Simulation summary

Task: estimate the LAK on r²SCAN geometries result for an O atom (neighbours Ga at 1.85 Å (which has 4 O), In at 2.19 Å (6 O), In at 2.23 Å (6 O), In at 2.63 Å (6 O); 3.93 Å from the defect) at an O vacancy (charge +2; the missing O was bonded to 2 Ga and 1 Zn; nearest metals Ga at 2.3 Å, Zn at 2.4 Å, Ga at 2.4 Å, Ga at 3.1 Å and In at 3.5 Å) in a-InGaZnO₄ (remark: such values missed their lab check; a learned potential made the glass).
Answer: nuclear quadrupole coupling constant C_Q of ¹⁷O 3.84 MHz and quadrupolar asymmetry 0.05